tetragonal AlBN2 (P-4m2) (at p = 7.5 GPa) was studied in DFT (PBEsol), where its lowest optical phonon at the zone centre (negative if imaginary) equals 226.4 cm⁻¹, its mean lattice thermal conductivity at 300 K equals 152.7 W/(m K), its lattice thermal conductivity across the c axis at 300 K equals 177.4 W/(m K) and its mean lattice thermal conductivity at 300 K with a single isotope of each element equals 156.8 W/(m K).